Ti₂VAlC₂ (space group P6₃mc, No. 186)
functional: PET-OMat-S (machine-learned potential)
compression modulus: 163 GPa